Simulation summary

Zn3CdS4 (space group P-43m, #215) | r²SCAN | ε∞: 5.46 | min ω_opt(Γ): 71 cm⁻¹ | highest Γ-point phonon frequency including LO–TO splitting: 329 cm⁻¹
rhombohedral NbKO3 | r²SCAN | ε∞: 4.88 | min ω_opt(Γ): 185 cm⁻¹ | highest Γ-point phonon frequency including LO–TO splitting: 818 cm⁻¹ [expt.: NbKO3 (Amm2): electronic permittivity = 4.69]
Mo2V2O11 (space group C2/m, #12) | r2SCAN+U | ε∞: 5.70 | frequency of the lowest-lying optical mode: -157 cm⁻¹ | highest Γ-point phonon frequency including LO–TO splitting: 1076 cm⁻¹ | highest principal index of refraction: 2.59 | maximum principal-axis Born charge Z* for Mo: 11.51 e
Mg2Si5O12 (space group P2/c, #13) | r²SCAN | ε∞: 2.57 | min ω_opt(Γ): 88 cm⁻¹ | highest Γ-point phonon frequency including LO–TO splitting: 1218 cm⁻¹
Cs3Li2ScF8 (space group P-3m1) | r²SCAN | ε∞: 2.22 | min ω_opt(Γ): -51 cm⁻¹ | highest Γ-point phonon frequency including LO–TO splitting: 636 cm⁻¹
AlCd2NaTe4 (space group Pmn21, #31) | r²SCAN | ε∞: 6.15
Rb2Hf3O6(O2) (space group P-1) | HSE | ε∞: 3.03 | min ω_opt(Γ): 47 cm⁻¹ | highest Γ-point phonon frequency including LO–TO splitting: 964 cm⁻¹
As2Te2Se (space group R-3m, #166) | HSE06+D3 | ε∞: 38.67 | min ω_opt(Γ): 57 cm⁻¹ | highest Γ-point phonon frequency including LO–TO splitting: 237 cm⁻¹
SnNaBr3 (space group R3c, #161) | r²SCAN | ε∞: 4.12
Ca2SiSe4 (space group Pnma, #62) | HSEsol | ε∞: 4.64 | min ω_opt(Γ): 29 cm⁻¹ | highest Γ-point phonon frequency including LO–TO splitting: 474 cm⁻¹
GeSiAs2 (space group Cm, #8) | r²SCAN | ε∞: 8.52 | min ω_opt(Γ): 31 cm⁻¹ | highest Γ-point phonon frequency including LO–TO splitting: 428 cm⁻¹ | highest principal value of the static permittivity tensor ε(0): 10.4
V3Cr2AlO12 (space group C2/m, #12) | HSE06, on the structure from r2SCAN+U | ε∞: 5.16
Ti3Cu2O8 (space group C2/m, #12) | HSE06, on the structure from r2SCAN+U | ε∞: 5.01
Sr2Mg2O7B2 (space group R-3m, #166) | r²SCAN | ε∞: 2.57
Ti4Co3CaO12 (space group R3, #146) | HSE06, on the structure from r2SCAN+U | ε∞: 5.55
cubic BaZrO3 (space group Pm-3m) | r²SCAN | ε∞: 4.48 | min ω_opt(Γ): 104 cm⁻¹ | highest Γ-point phonon frequency including LO–TO splitting: 691 cm⁻¹ | mean polar phonon frequency: 126 cm⁻¹ | minimum eigenvalue of the static dielectric tensor: 54.5 [expt.: electronic permittivity = 4]